Calculated properties

Calculations on a single B adatom on the Ta(100) surface with transition-state theory on r²SCAN+rVV10 (remark: this method missed its lab check on barriers) yield a Γ_hop per path in the easiest direction at 25 °C of 1.3e-24 s⁻¹, a Γ_hop per path in the easiest direction at 100 °C of 3.6e-17 s⁻¹, a Γ_hop per path in the easiest direction at 250 °C of 1.1e-08 s⁻¹ and a Γ_hop per path in the easiest direction at 400 °C of 0.00054 s⁻¹.
Calculations on the reaction Si-O + CH3OH → Si-OCH3 + H-O of one molecule with one Si-O bond in a-HfSiO₄ (at one 1.62 Å bond picked as typical, with the attacked Si bonded to 4 O, and the leaving O to 2 Si at an angle of 133° to the bond, in the product) with r²SCAN+rVV10 (remark: a learned potential made the glass; other bonds change too) yield a q_Bader(attacked Si) of 3.24 e, a partial charge (Bader) on the leaving O of -1.47 e, a Bader charge on the O atom of the molecule of -1.40 e and a Bader charge of the transferred hydrogen of 0.67 e.
Calculations on an O atom (bonded to 2 Si at 1.59 Å with an angle of 145°; 4.7 Å from the defect's centre; 5.8 Å into the amorphous SiO2 from the other interface) at an O vacancy (charge 0; 3.0 Å into the amorphous SiO2 from the interface) in a stack of o-Hf₀.₅Zr₀.₅O₂(100) on a-SiO₂ with HSE06 ΔSCF (remark: atoms' shifts narrowly missed their lab check; one small model of the interface; the alloy is an ordered stand-in; includes this model's interface dipole) yield a ΔEB(O 1s) relative to the mean defect-free o-Hf₀.₅Zr₀.₅O₂ line of 1.64 eV.
With harmonic transition-state theory on RPBE//rev-vdW-DF2, we obtain for Ti(CH₃)Cl₃(ad) + Al(CH₃CH(CH₂)CH₃)2(ad) → Ti(CH₃)Cl₂(ad) + Al(CH₃CH(CH₂)CH₃)2Cl(ad) on Al₃Ti(110) (Al-terminated) (remark: only an estimate, as no saddle converged) a base-10 logarithm of the per-site forward rate constant in s⁻¹ at 200 °C and unit coverages of 5.2, a base-10 logarithm of the per-site forward rate constant in s⁻¹ at 300 °C and unit coverages of 6.5, a base-10 logarithm of the per-site forward rate constant in s⁻¹ at 400 °C and unit coverages of 7.4 and a log10 of the reverse rate constant in s⁻¹ at 300 °C, per site at unit coverages of 10.1.
With HSE06 at r²SCAN's lattice, we obtain for the vacancy–Si complex (Va_{Ga}–Si_{Ga}) in cubic gallium monoarsenide (charge 0, Cs symmetry, local vibrational mode: the 2nd highest of 3) (remark: the ground state's spin is unsure) an ω_harm (64-site cell, 1 k-point) of 373 cm^-1.
Calculations on a regular Si-O bond near the interface of nitrided SiO₂ on Si(001) (0.9 Å into the amorphous SiO2 from interface 1, total charge 0, reaction: among the atoms of Si-O + H2O, a step that breaks O-H and forms Si-O and O-H) with HISS (remark: one path at one site in one model; a more direct path may be much lower; a higher saddle may be missing; not checked against measurements) yield an energy of the transition state with respect to the neutral site plus free H₂O of 2.13 eV.
Calculations on the band of the symmetric Si-F stretch of F bonded to Mo and Si (one mode per cell) at the reacting site before the step F* + SiF3* → SiF4 (earlier: SiF4 dissociates at its bond to F) on Mo(110) with no preadsorbed species (1.1 nm² cell) with rev-vdW-DF2 (remark: such values missed their lab check in r2SCAN+rVV10) yield an ω_harm of 638 cm^-1.
With RPBE//rev-vdW-DF2, we obtain for CO adsorbate on the Si-terminated (021) surface of ZrSi₂ (axis setting c < a < b) (remark: the same calculation in rev-vdW-DF2 missed its lab check on binding energies) a harmonic Gibbs free energy of adsorption at 10 Pa and 200 °C of 0.44 eV, a harmonic Gibbs free energy of adsorption at 10 Pa and 300 °C of 0.67 eV and a harmonic Gibbs free energy of adsorption at 10 Pa and 400 °C of 0.89 eV.
With r2SCAN meta-GGA, we obtain for Pt diffusing by the vacancy mechanism in nickel monosilicide in #62 (starting from Pt on Si's site and a vacancy of Si, whose lowest pair has Pt moved to Ni's site, axes b < a < c) a QTAIM (Bader) net atomic charge of Pt at the saddle point of -1.25 e, a magnetic moment of Pt at the transition state of 0 μB, a relaxation volume at the saddle point of 1.7 Å³, a shortest Pt-Si interatomic distance at the saddle point of 2.25 Å and a shortest Pt-Ni interatomic distance at the saddle point of 2.51 Å.
Calculations on Mg-doped m-HfO₂ (space group P21/c), 3.12 cat.% Mg, with 1.56% compensating and 3.12% uncompensated vacancies on the O sites (stress-free, one quasi-random Hf31MgO61 cell) with r²SCAN+rVV10 yield a mean Z* of Mg of 2.36 e, a mean Z* of Hf of 5.01 e and a mean Z* of O of -2.59 e.
Calculations on Ti diffusion along the Σ3 (111)[1-10] symmetric tilt grain boundary in fcc Rh with r2SCAN meta-GGA (remark: this method missed its lab check) yield a migration energy of the Ti–vacancy pair on Rh sites along [1-10] of 1.82 eV and a migration energy of the Ti–vacancy pair on Rh sites along [11-2] of 1.82 eV.
Calculations on F₂ on the unpassivated (111) face of bixbyite-phase In₂O₃ (coverage 0.56 per nm², intact) with HSE06-D3//r²SCAN+rVV10 (remark: not checked against measurements; at best metastable, as a reacted form is lower in r2SCAN+rVV10) yield an E_slab+ads − E_slab − E_ads,free of 0.08 eV.